r2SCAN run on AlInMgO4 in P2/m finished: formation enthalpy = -2.69 eV/atom
r2SCAN run on Rh7Ac3Li2(0001) slab in P6_3/mmc, another cut finished: surface energy = 1.36 J m⁻²
r2SCAN run on Pd7Rh6La4 in Im-3m finished: D_calc = 10.14 g cm⁻³, energy above the convex hull of competing phases = 138 meV per atom, cohesion energy = 5.06 eV/atom, electronic DOS g(EF) = 0.94 per eV per atom
VASP (PBEsol) run on Ge with 50% Si, doped with 10^19.5 cm⁻³ Al, grown at 850 °C (remark: in holes, at the solubility limit) finished: log₁₀(doping limit/cm⁻³) = 20.23